Computed values

At the DFT (PBEsol) level, InPPt5 (space group P4/mmm, #123) shows a N(E) within ~0.2 eV of E_F of 0.181 states/eV per atom.